Simulation summary

Compound  Symmetry  Theory  Cell volume per atom [Å³ per atom]
Al5Ga3N8  I-43m, No. 217  DFT (r2SCAN)  10.8